Calculated properties

Tsu-Esaki tunnelling with the PBEsol/HSE06 barrier and PBEsol band mass predicts that the high-k/metal gate stack of HfN over 2.2 nm HfO2 over 0.7 nm SiO2 with 3 C incorporated in the oxygen plane has a decimal logarithm of the gate-oxide leakage current density of -5.40 A/cm².
Tsu-Esaki tunnelling with the PBEsol/HSE06 barrier and PBEsol band mass gives the TiN electrode on the HfO2/SiO2 bilayer (2.1 nm/0.5 nm) with 1 aluminum and 2 zirconium atoms at the cap plane, 3 O-plane and 4 contact-plane sites unoccupied, and 1 carbon atom(s) at the second plane a decimal logarithm of the gate-oxide leakage current density of -5.94 A/cm².
Tsu-Esaki tunnelling with the PBEsol/HSE06 barrier and PBEsol band mass gives the high-k/metal gate stack of WC over 2.3 nm HfO2 over 0.7 nm SiO2 with 3 N incorporated in the oxygen plane a decimal logarithm of the gate-oxide leakage current density of -5.30 A/cm².
Tsu-Esaki tunnelling with the PBEsol/HSE06 barrier and PBEsol band mass gives the ZrN/HfO2/SiO2 structure (t_HfO2 = 1.8 nm, t_SiO2 = 0.7 nm) whose cap, oxygen, contact and second planes respectively contain 1 Zr, 3 vacant site(s), 4 vacant site(s) and 2 C a decimal logarithm of the gate-oxide leakage current density of -4.23 A/cm².